formula & symmetry & case & functional & remark & result & expt. \\
\hline
lonsdaleite Ge & - & (10-11) facet, 7.7 Å thick hydrogen-passivated film & DFT (PBEsol) & - & E$_{vac}$ − E$_{CBM}$ 3.6 eV & - \\
ordered ZnS$_{0.8}$Se$_{0.2}$ & #8 & (010) facet, 3.8-Å-thick slab & DFT (PBEsol) & - & E$_{vac}$ − E$_{CBM}$ 3.3 eV & - \\
GeSi$_{2}$O$_{6}$ & #5 & - & HSE06@PBE & - & calculated largest eigenvalue gap in the neighborhood of the Fermi level 6.474 eV; calculated E$_{LUMO}$ − E$_{HOMO}$ 6.474 eV & - \\
ScSnSe$_{2}$I & #119 & $\mathrm{Li_{Sn}}$ defect, 1 of 5 replaced & vdW-DF-cx & doubtful: it includes the strain energy of another functional's geometry & energy of substitution -1.4 eV & - \\
ordered Ga$_{0.5}$Al$_{0.5}$N & #156 & - & PBEsol+D3 & doubtful: it includes the strain energy of another functional's geometry & ΔH$_{f}$ -1.2 eV/atom & - \\
Cs2Te3 & Cc & neutral Te vacancy (7-fold site), 30-atom cell & DFT (PBE) & - & average outward relaxation of the first-neighbor shell around the defect -0.301 Å; largest displacement magnitude among host-lattice atoms 0.472 Å & - \\
Mg$_{3}$Sb$_{2}$ (magnesium antimonide) & #12 & $\mathrm{V_{Sb}}^{×}$ defect, (10-10) biaxial strain ε = -2%, 30-atom cell, Mg-rich limit & PET-OMat-S (machine-learned potential) & - & E$_{f}$ 1.1 eV & - \\
Ga$_{2}$AlP$_{2}$As & #156 & $\mathrm{Mg_{Al}}$ defect, 1 of 4 replaced & MACE-MPA-0 (machine-learned potential) & - & energy of substitution 0.6 eV & - \\
Zn$_{2}$SnO$_{4}$ (zinc tin oxide) & #55 & (010) facet, 9.7-Å-thick slab & HSE06@PBE & - & calculated minimum direct energy gap 3.268 eV & - \\
TaTiSi$_{2}$ (tantalum titanium silicide) & - & thin (100)-oriented layer, thickness t ≈ 10 Å (ordered-cell indices), W substitution at the outermost Ti sites & DFT-LDA & - & calculated band gap E$_{g}$ 0.0 eV & - \\
zinc-blende GaP & F-43m & (110) surface, 17.3 Å film & PBE+D3(BJ) & - & calculated band gap E$_{g}$ 1.0 eV & bulk GaP (zinc blende, F-43m): band gap 2.26 eV (indirect) \\
SnSi$_{5}$C$_{4}$Ge$_{2}$ & #1 & $\mathrm{V_{Ge}}^{×}$ defect (next to 4 Si), 24-site supercell, all Δμ = 0 relative to the elemental phases & rev-vdW-DF2 & - & E$_{f}$ 0.2 eV & - \\
InGaSSe & P-6m2 & neutral S vacancy, 32-atom cell, from the pure elements & r²SCAN+D3(BJ) & - & E$_{f}$ 2.6 eV & - \\
VSe$_{2}$ (vanadium selenide) & #164 & two-dimensional crystal, 4L & DFT-LDA & not the ground state & N(E) within ~0.2 eV of E$_{F}$ 0.770 states/eV per atom; maximum local spin moment 0.000 μ_B & - \\
β-tin Si & - & - & r2SCAN meta-GGA & - & N(E) within ~0.4 eV of E$_{F}$ 0.335 states/eV per atom & - \\
MgSn$_{3}$O$_{4}$ (magnesium tin oxide) & #38 & - & r2SCAN meta-GGA & doubtful: it includes the strain energy of another functional's geometry & ΔH$_{f}$ -1.7 eV/atom & - \\
rutile MoO$_{2}$ & #136 & (001) facet, 4.0-Å-thick slab & r²SCAN+rVV10 & doubtful & workfunction 3.4 eV & MoO2 (P21/c): work function 5.9 eV (photoemission spectroscopy) \\
mawbyite (H$_{2}$PbFe$_{2}$As$_{2}$O$_{10}$) & - & $\mathrm{Pt_{Fe}}$ defect, 16.7% Pt-doped & HSE06 hybrid DFT & not the ground state; doubtful & calculated largest eigenvalue gap in the neighborhood of the Fermi level 2.071 eV & - \\
YScInN$_{3}$ (yttrium scandium indium nitride) & - & thin (010)-oriented layer, thickness t ≈ 7 Å (ordered-cell indices), Al substitution at the outermost Y sites & DFT (PBE) & - & valence band maximum below the vacuum level 4.7 eV & - \\
Si$_{6}$GeC$_{5}$ & #157 & $\mathrm{C_{Si}}^{×}$ defect (site 1 of 3), 36-site supercell, all Δμ = 0 relative to the elemental phases & DFT (PBE) & - & E$_{f}$ 3.7 eV & - \\
SnO$_{2}$ (tin oxide) & #61 & - & DFT (PBEsol) & - & unit cell dimension a 5.496 Å; unit-cell edge length b 9.658 Å; unit-cell parameter c 5.756 Å; ρ$_{calc}$ 6.553 g/cc; average distance from each atom to its closest neighbor 2.053 Å; shortest interatomic distance 2.045 Å & SnO2 (tetragonal, P42/mnm): density 6950 kg/m³ (293 K) \\
SiS$_{2}$ & #137 & two-dimensional crystal, 4L & r²SCAN+D3(BJ) & - & CBM effective mass 0.27 m_e & - \\
Ge$_{2}$ScBiSb$_{2}$Te$_{8}$ & #160 & - & DFT (PBEsol) & doubtful: it includes the strain energy of another functional's geometry & ΔH$_{mix}$ relative to GeBiSbTe$_{4}$ (R3m) and GeScSbTe$_{4}$ (R3m) 6.712 meV per atom & - \\
ordered Sn$_{0.25}$Si$_{0.75}$ & #11 & $\mathrm{Ga_{Sn}}$ defect, 1 of 8 replaced & DFT (PBEsol) & - & N(E) within ~0.4 eV of E$_{F}$ 0.153 states/eV per atom & - \\